## wurtzite AlN alloyed with Fe at 8.33% of the cation sites, zero external stress, random alloy modelled by one Al<sub>44</sub>Fe<sub>4</sub>N<sub>48</sub> SQS
hybrid DFT (HSE06) results
remark: this method missed its lab check
calculated band gap (counting any defect levels): 3.08 eV

## a 4-atom Mg cluster on bare wurtzite ZnO(10-10), lowest form found, unreacted with the surface
r²SCAN+rVV10 results
remark: this method missed its lab check; rests on an intact structure that is metastable against reacting with the surface; the flat form isn't level
per-atom dissociation energy of the supported cluster into isolated adatoms: -0.13 eV
excess energy per atom relative to the bulk metal: -0.09 eV
E<sub>bind</sub> per atom, free-atom reference (positive = stable): 1.91 eV
binding energy relative to separate adsorbed clusters of 2 and 2 atoms (positive if bound): -0.87 eV

## clean (-111) surface of monoclinic HfO<sub>2</sub>, recoil ejection of O from the surface, O sitting 1.94 Å below the top atom, 4-fold coordinated to substrate Hf, kicked straight out along the normal, lateral cell area 1.31 nm², 0 K
HSE06 on r²SCAN geometries results
remark: not checked against measurements
energy to remove a neutral O atom to infinity without relaxation: 9.18 eV

## decomposition of surface-bound H<sub>2</sub>O to surface-bound OH and H on Ir(211) with 9.1 coadsorbed O atoms per nm², supercell area of 1.09 nm²
optB88-vdW//rev-vdW-DF2 results
remark: the same calculation in rev-vdW-DF2 missed its lab check on clean surfaces' barriers; the layer rearranges into a lower form than its reference; the layer rearranges into a higher form than its reference, and a lower one may exist; the layer has a lower arrangement that the search missed; the search may have missed a lower arrangement of the layer
reverse activation barrier from the separately adsorbed products: 0.62 eV

## the reaction Ru(tmm)(CO)3(g) + Al(CH3)3(g) → RuAl(s) + 2 CH3CCH(g) + 3 CO(g) + 3/2 H2(g) + CH4(g), tmm: trimethylenemethane
ωB97M-V with measured sublimation enthalpies and rev-vdW-DF2's formation energy of the solid results
remark: this method missed its lab check
enthalpy change of the reaction at 298 K: 2.75 eV

## monoclinic Ga<sub>2</sub>O<sub>3</sub>, W<sub>Ga</sub>, charge +1, spin 1, on the Ga site with 6 O at a mean 2.00 Å, about C1 symmetry, nucleus: W with 6 O at 1.95 to 2.11 Å, part of the defect and with the most spin
DD-PBE0 on HSE06 geometries results
remark: transition-metal guests' couplings missed their lab check; the orbital term is left out, and may be large; the isotropic part lacks core polarization
dipolar hyperfine constant T(¹⁸³W) (A∥ = A<sub>iso</sub> + 2T): 17.2 MHz

## breakdown of Co(CO)(NO) already adsorbed on Al/Co-terminated CoAl(110) into Co(NO)* and CO*
harmonic transition-state theory on RPBE//rev-vdW-DF2 results
remark: a ligand is bound by another atom than usual; may include the slab's own magnetism
log10(k<sub>f</sub>/s⁻¹) at 200 °C: 13.0
log10(k<sub>f</sub>/s⁻¹) at 300 °C: 13.1
log10(k<sub>f</sub>/s⁻¹) at 400 °C: 13.1

## pristine bixbyite-type In<sub>2</sub>O<sub>3</sub>(111), surface O atom (bonded to 3 In, and to Hf of the adsorbate; 0.3 Å below the adsorbate-free surface's top heavy atom) beside intact adsorbed Hf(NEtMe)4, 0.56 nm⁻² coverage
PBEsol ΔSCF on r²SCAN+rVV10 geometries results
remark: its lab check passed, but had no case like this
BE(O 1s) relative to E<sub>vac</sub> of the surface prior to adsorption (single-line experimental calibration): 535.29 eV
O 1s CLS relative to the substrate component: 0.18 eV

## Mg-doped polar orthorhombic Hf<sub>0.5</sub>Zr<sub>0.5</sub>O<sub>2</sub> (Pca2₁) with Mg on 6.25% of cation sites and charge-compensating vacancies on 3.12% of O sites, film orientation (111), biaxial strain -2%, one Hf<sub>15</sub>Zr<sub>15</sub>Mg<sub>2</sub>O<sub>62</sub> SQS, switching path: uniform, via tetragonal
r²SCAN+rVV10 results
remark: not checked against measurements; the tetragonal structure is distorted
switching barrier E<sub>b</sub>: 23.0 meV per formula unit
energy of the polarization-reversed state with respect to the starting state, for a fixed dopant arrangement: 14.0 meV per formula unit
spontaneous polarization P<sub>s</sub> (half the switched charge along c): 44.2 μC cm⁻²
out-of-plane P<sub>s</sub>: 26.4 μC cm⁻²

## Ga-doped polar orthorhombic ZrO<sub>2</sub> (Pca2₁) with Ga on 6.25% of cation sites and charge-compensating vacancies on 1.56% of O sites, film orientation (001), +3% biaxial strain, single quasi-random Zr<sub>30</sub>Ga<sub>2</sub>O<sub>63</sub> supercell, lowest unconstrained path located for switching 32 formula units
HSE06 on r²SCAN+rVV10 geometries results
remark: the polar phase is strongly distorted
calculated band gap (at the transition state): 5.08 eV

## amorphous In-Ga-Zn oxide (In:Ga:Zn = 2:1:2), O atom (bonded to 2 In and 1 Ga; 3.49 Å from the defect) at an O vacancy holding two H (charge +2; as one H on metal and a hydroxyl; the missing O was bonded to 2 In and 1 Zn; nearest metals In at 1.8 Å, Zn at 2.5 Å, Zn at 2.7 Å, In at 2.8 Å and Zn at 3.2 Å)
LAK on r²SCAN geometries results
remark: such values missed their lab check; a learned potential made the glass; the structure isn't a minimum in HSE06; includes a lasting rearrangement of the glass
electric quadrupole coupling constant C_Q of the O-17 nucleus: 4.91 MHz

## bare, unpassivated (100) TiN, Si atom (in C4H12NSi; bonded to 2 H and N, and to N of the surface) of the adsorbed product of the step SiH2(NEt2)2 → SiH2(NEt2)* + NEt2*, 0.86 nm⁻² coverage
RPBE ΔSCF on r²SCAN+rVV10 geometries results
remark: its lab check passed, but had no case like this; the program warned about the relaxation's electronic state; the product may have lower forms; the hole is probably overscreened in this small cell
Si 2p3/2 binding energy (referenced to the Fermi level, calibrated to one measured line): 101.92 eV